DFT results

crystal & space group & case & theory & remark & result \\
\hline
Cs3AgF6 & P-1 & at 4 GPa & PET-OMat-S (machine-learned potential) & without LO-TO splitting & ω_max(Γ) 555 cm⁻¹ \\
SrPb2SnTe4 & P2/m & - & DFT-r2SCAN & - & cell volume per atom 35.1 A^3/atom \\
Ca2TeH2 & I4/mmm & - & DFT-r2SCAN & - & harmonic mean of the directional hole effective masses 0.526 mₑ \\
SnGeMnTe4 & Cm & - & rVV10 & - & near-Fermi-level density of states (DOS, window half-width ≈ 0.4 eV) 0.435 states/eV per atom; degree of spin polarisation around EF 15.37 %; largest on-site spin moment 3.709 Bohr magnetons \\